DFT results

TiN in Fm-3m, No. 225, I_i, lowest-energy site, I kicks out N and occupies its site, I coordinated by 6 Ti and 13 N, host N displaced off-lattice by DFT-r2SCAN → shortest I-Ti distance 2.47 Å, shortest I-N distance 2.87 Å, distance of I from the nearest ideal N site (a vacated one) 0.17 Å